According to ωB97X-D3(BJ), gaseous MgBr2⁺ (doublet, cation of: magnesium dibromide) has a Mg-Br distance (center to ligand) of 2.361 Å and a Br-Mg-Br angle of 79 degrees.